DFT results

[GW (G0W0 from PBEsol)] Pt2SnS3Se3 (P3m1), -0.8% biaxial strain in the (0001) plane: calculated bandgap energy = 1.12 eV
[r²SCAN] SnZn2As3 (Cm), Imm2 order: calculated bandgap energy = 0.00 eV
[LDA] carbon dioxide (CO2) (P42/mnm): calculated bandgap energy = 6.32 eV
[HSE06+D3] C9H9NO2 (P-1), +2.4% biaxial strain in the (001) plane: calculated bandgap energy = 4.10 eV